compound, space group, system, method, remark, formation energy [eV]
InLi2NaF6, R3, "neutral vacancy on the Li sublattice (V_Li) (site 2 of 2), 40 atoms per supercell, pure elements as reference", AM05, doubtful: it includes the strain energy of another functional's geometry, 7.0
Pd3IrNb4Si4, Pm, "neutral C interstitial (C_i), 24 atoms per supercell, pure elements as reference", DFT (PBEsol), -, 1.9
TlLiCl4, C2/m, "neutral vacancy on the Cl sublattice (V_Cl) (next to 2 Li and 1 Tl), 36 atoms per supercell, pure elements as reference", SevenNet-0+D3(BJ) (machine-learned potential), -, 0.8
Y2CsF7, Cmmm, "neutral vacancy on the F sublattice (V_F) (site 1 of 3), 40 atoms per supercell, pure elements as reference", HSE06 hybrid DFT, -, 6.7